With HSE06 on r²SCAN geometries, we obtain for InAlP₂ (P-4m2) containing 1.4×10²¹ Mg atoms/cm³ in place of 12.5% of the Al atoms (ordered alloy, periodic array of neutral dopants, at the undoped r2SCAN lattice, no spin-orbit coupling) (remark: not checked against measurements) an rms hole–impurity matrix element times supercell volume at momentum transfer 0.78 Å⁻¹, 0.21 eV from the band edge of 42 eV Å³. With TASK on r²SCAN geometries, we obtain for InSb:Mg (F-43m, N_Mg = 4.5×10²⁰ cm⁻³, 3.12% of In sites) (periodic array of neutral dopants, at the undoped r2SCAN+rVV10 lattice, no spin-orbit coupling) (remark: not checked against measurements) an rms hole–impurity matrix element times supercell volume at momentum transfer 0.48 Å⁻¹, 0.25 eV from the band edge of 19 eV Å³.